First-principles data

With a fit to the RPA's screening (on r²SCAN's bands), we obtain for AgCd2AlTe4 (space group I-4) an inverse range of the dielectric screening of 1.14 Å⁻¹.
With a fit to the RPA's screening (on r²SCAN's bands), we obtain for InSiS3 (space group P-31m) an inverse range of the dielectric screening of 1.26 Å⁻¹.
Calculations on K2PbIn2O6 (space group Cmcm) with a fit to the RPA's screening (on r²SCAN's bands) yield an inverse range of the dielectric screening of 1.33 Å⁻¹.
Calculations on HgGa4As4S (space group R3m) with a fit to the RPA's screening (on r²SCAN's bands) yield an inverse range of the dielectric screening of 1.20 Å⁻¹.
Calculations on Th2S3-type Ti2O3 (space group Pnma) with a fit to the RPA's screening (on r²SCAN's bands) yield an inverse range of the dielectric screening of 1.50 Å⁻¹.
Calculations on Cd2GeTe4 (space group I-4) with a fit to the RPA's screening (on r²SCAN's bands) yield an inverse range of the dielectric screening of 1.15 Å⁻¹.
Calculations on Ga2Si4O11 (space group P1) with a fit to the RPA's screening (on r²SCAN's bands) yield an inverse range of the dielectric screening of 1.37 Å⁻¹.
With a fit to the RPA's screening (on r²SCAN's bands), we obtain for KYBeF6 (space group P21/m) an inverse range of the dielectric screening of 1.47 Å⁻¹.
Calculations on Sr3GaN3 (space group P63/m) with a fit to the RPA's screening (on r²SCAN's bands) yield an inverse range of the dielectric screening of 1.26 Å⁻¹.
Calculations on LuCuO2 (space group R-3m) with a fit to the RPA's screening (on r²SCAN's bands) yield an inverse range of the dielectric screening of 1.37 Å⁻¹.
Calculations on In2S3 (space group I41md) with a fit to the RPA's screening (on r²SCAN's bands) yield an inverse range of the dielectric screening of 1.16 Å⁻¹.
With a fit to the RPA's screening (on r²SCAN's bands), we obtain for Sc3GaO6 (space group R-3) an inverse range of the dielectric screening of 1.45 Å⁻¹.
Calculations on lithium hafnate (space group Cmmm) with a fit to the RPA's screening (on r²SCAN's bands) yield an inverse range of the dielectric screening of 1.39 Å⁻¹.
With a fit to the RPA's screening (on r²SCAN's bands), we obtain for CuCd2InS4 (space group I-42m) an inverse range of the dielectric screening of 1.23 Å⁻¹.
With a fit to the RPA's screening (on r²SCAN's bands), we obtain for pseudocubic Si3P4 (space group P-43m) an inverse range of the dielectric screening of 1.29 Å⁻¹.
Calculations on CdIn4As4Se (space group R3m) with a fit to the RPA's screening (on r²SCAN's bands) yield an inverse range of the dielectric screening of 1.14 Å⁻¹.
With a fit to the RPA's screening (on r²SCAN's bands), we obtain for potassium tetracyanocuprate(I) (space group R3c) an inverse range of the dielectric screening of 1.31 Å⁻¹.
Calculations on rock-salt SrO (space group Fm-3m) with a fit to the RPA's screening (on r²SCAN's bands) yield an inverse range of the dielectric screening of 1.39 Å⁻¹.
Calculations on sulvanite Cu3VS4 (space group P-43m) with a fit to the RPA's screening (on r²SCAN's bands) yield an inverse range of the dielectric screening of 1.28 Å⁻¹.
With a fit to the RPA's screening (on r²SCAN's bands), we obtain for Si2BP (space group I-42d) an inverse range of the dielectric screening of 1.31 Å⁻¹.
With a fit to the RPA's screening (on r²SCAN's bands), we obtain for AlSiCN (space group P3m1) an inverse range of the dielectric screening of 1.40 Å⁻¹.
Calculations on Ag2BeGeSe4 (space group I-4) with a fit to the RPA's screening (on r²SCAN's bands) yield an inverse range of the dielectric screening of 1.22 Å⁻¹.
Calculations on BiAl(BO3)2 (space group C2) with a fit to the RPA's screening (on r²SCAN's bands) yield an inverse range of the dielectric screening of 1.32 Å⁻¹.
Calculations on GaSiO3 (space group P-31m) with a fit to the RPA's screening (on r²SCAN's bands) yield an inverse range of the dielectric screening of 1.42 Å⁻¹.
Calculations on Li7TaO6 (space group R3) with a fit to the RPA's screening (on r²SCAN's bands) yield an inverse range of the dielectric screening of 1.36 Å⁻¹.
Calculations on BaLaCuTe3 (space group Pnma) with a fit to the RPA's screening (on r²SCAN's bands) yield an inverse range of the dielectric screening of 1.19 Å⁻¹.
With a fit to the RPA's screening (on r²SCAN's bands), we obtain for ZnBe3Te4 (space group I-42m) an inverse range of the dielectric screening of 1.20 Å⁻¹.
With a fit to the RPA's screening (on r²SCAN's bands), we obtain for cubic strontium stannate (space group Pm-3m) an inverse range of the dielectric screening of 1.44 Å⁻¹.
With a fit to the RPA's screening (on r²SCAN's bands), we obtain for Mg4Te3S (space group Pmm2) an inverse range of the dielectric screening of 1.11 Å⁻¹.
Calculations on ZnIn2GeN4 (space group I-42m) with a fit to the RPA's screening (on r²SCAN's bands) yield an inverse range of the dielectric screening of 1.36 Å⁻¹.
Calculations on wurtz-stannite Li2CdSnS4 with a fit to the RPA's screening (on r²SCAN's bands) yield an inverse range of the dielectric screening of 1.20 Å⁻¹.
With a fit to the RPA's screening (on r²SCAN's bands), we obtain for scandium carbodiimide (space group R-3c) an inverse range of the dielectric screening of 1.29 Å⁻¹.